Simulation summary

Formula; Space group; System; Functional; Remark; Result
Li2TaNbO6; C2/c, No. 15; -; DFT-PBEsol; -; volume 11.9 Å³/atom
CdSbAlS4; I-4, No. 82; -; DFT-PBEsol; -; "density 3.761 g/cm³; mean distance to the nearest neighbour 2.362 Å; lattice constant a 5.478 Å; lattice constant c 11.46 Å; mean distance from the Al site to its 4 nearest neighbours 2.269 Å"
SiGe; Pmna, No. 53; -; DFT-PBE; -; volume 22.1 Å³/atom
ZrSnTe4; P2/m, No. 10; -; rSCAN; doubtful; density of states within about 0.2 eV of the Fermi level 0.388 states/eV per atom
Si5CGe4; Imm2; +1.5% biaxial strain in the (001) plane; DFT (LDA); -; "energy relative to the unstrained cell 4.554 meV/atom; mean in-plane stress, positive in tension 2.646 GPa"
PbZnSSe; R3m, No. 160; -; PET-OMat-S (machine-learned potential); -; "elastic constant C44 9.53 GPa; Poisson's ratio (Hill average) 0.342; longitudinal speed of sound in a polycrystal 3.118 km/s; transverse speed of sound in a polycrystal 1.529 km/s; elastic Debye temperature 171.2 K"
PtAgCuAl; Pmmm; -1.6% uniaxial strain along [010]; DFT-PBEsol; -; volume 14.2 Å³/atom
Cu3Au-type PaIr3; -; (001) plane strained biaxially by -1.2%; r²SCAN+SOC; -; "density of states within about 0.2 eV of the Fermi level 0.426 states/eV per atom; mean Fermi velocity 6.362 10⁵ m/s; energy relative to the unstrained cell 7.259 meV/atom; mean in-plane stress, positive in tension -5.926 GPa"